First-principles data

We ran PET-OMAD-S (machine-learned potential) on tetragonal Pb2Pt5Sc (I4/mmm, #139) and found that its formation energy is -0.53 eV/atom.

When tetragonal NiRu4Nb3 (I4/mmm, #139) is calculated with DFT (r2SCAN) (remark: doubtful: it includes the strain energy of another functional's geometry), the formation energy is -0.23 eV/atom.

When orthorhombic Al3Sc2P3S3 (Pmm2, #25) is calculated with PET-OMat-S (machine-learned potential), the formation energy is -1.03 eV/atom.

We ran DFT (r2SCAN) on cubic Al4NiCo3 (Im-3m, #229) (remark: doubtful) and found that its formation energy is -0.60 eV/atom.

We ran DFT (r2SCAN) on HfMoW2Si4 (Pmmm) and found that its formation energy is 0.03 eV/atom.

When monoclinic Ti5Se3S (Cm, #8) is calculated with MACE-MPA-0 (machine-learned potential), the formation energy is -1.13 eV/atom.

When Sr3Mg2P4 (C2/m) is calculated with MACE-MPA-0 (machine-learned potential), the formation energy is -0.96 eV/atom.

When trigonal Zn2YbP2 (P-3m1, #164) is calculated with mBEEF, the formation energy is -0.82 eV/atom.

We ran PET-OMat-S (machine-learned potential) on orthorhombic HgSn2MgSe4 (Imma, #74) (ordering with Imma symmetry, 62% of pairs unlike) and found that its formation energy is -0.50 eV/atom.

We ran RPA@r²SCAN on ScCuZnAl (F-43m) and found that its formation energy is -0.38 eV/atom.

We ran MACE-MPA-0 (machine-learned potential) on Au5Cu3 (P4/mmm) and found that its formation energy is -0.04 eV/atom.

When tetragonal Al2ZnNi3 (P4/mmm, #123) is calculated with DFT (r2SCAN), the formation energy is -0.55 eV/atom.

When monoclinic ZnCu2SiO4 (C2/m, #12) is calculated with MACE-MPA-0 (machine-learned potential), the formation energy is -1.56 eV/atom.

We ran PET-OMAD-S (machine-learned potential) on tetragonal CuAsSe4 (I4_1md, #109) and found that its formation energy is 0.17 eV/atom.

When tetragonal CdPb3Se4 (I4/mmm, #139) (I4/mmm ordered phase) is calculated with hybrid DFT (HSE06) (remark: doubtful: it includes the strain energy of another functional's geometry), the formation energy is -0.58 eV/atom.

We ran MS-PBEl on orthorhombic Ni5Si (Pmmn, #59) (spin-polarized, FM) (remark: doubtful: it includes the strain energy of another functional's geometry) and found that its formation energy is -0.27 eV/atom.

We ran DFT (r2SCAN) on rhombohedral Cu2PtCo2 (R-3m, #166) (remark: doubtful: it includes the strain energy of another functional's geometry) and found that its formation energy is 0.08 eV/atom.

We ran DFT (r2SCAN) on orthorhombic Pt2YB2 (Fddd, #70) and found that its formation energy is -0.68 eV/atom.

We ran rVV10 on tetragonal VTi4N4 (I4/m, #87) (remark: doubtful: it includes the strain energy of another functional's geometry) and found that its formation energy is -1.56 eV/atom.

When monoclinic Ti4GeSSe9 (Cm, #8) is calculated with r²SCAN+D3(BJ), the formation energy is -1.09 eV/atom.

When orthorhombic Cr2VTiN4 (Pmmm, #47) is calculated with PET-OMat-S (machine-learned potential), the formation energy is -0.92 eV/atom.

When triclinic CuS2C2O6Cl6 (P-1, #2) is calculated with DFT (LDA) (remark: doubtful), the formation energy is -0.84 eV/atom.

We ran PET-OMat-S (machine-learned potential) on monoclinic Mo6NbTa2 (C2/m, #12) and found that its formation energy is -0.10 eV/atom.

When trigonal CdGe3C2 (P3m1, #156) is calculated with DFT (r2SCAN), the formation energy is 0.87 eV/atom.

We ran MACE-MPA-0 (machine-learned potential) on trigonal Ti7TaN4 (P3m1, #156) and found that its formation energy is -1.29 eV/atom.

When TaV3Co4Ge4 (Cc) is calculated with hybrid DFT (HSE06) (remark: doubtful: it includes the strain energy of another functional's geometry), the formation energy is -0.18 eV/atom.

When tetragonal Cu3CS4 (I-42m, #121) is calculated with BEEF-vdW, the formation energy is -0.01 eV/atom.

When Sr4MgO5 (I4/m) is calculated with DFT (PBEsol), the formation energy is -2.70 eV/atom.

We ran LAK on rhombohedral AgScSe2 (R-3m, #166) and found that its formation energy is -1.22 eV/atom.

When orthorhombic ZnCs2Si (Cmcm, #63) is calculated with BEEF-vdW, the formation energy is -0.03 eV/atom.

When trigonal Cd5MgSe2Te4 (P3m1, #156) is calculated with rev-vdW-DF2 (remark: doubtful: it includes the strain energy of another functional's geometry), the formation energy is -0.50 eV/atom.

When trigonal Ti2Hf3Se9Te (P3m1, #156) is calculated with DFT (LDA) (remark: doubtful: it includes the strain energy of another functional's geometry), the formation energy is -1.24 eV/atom.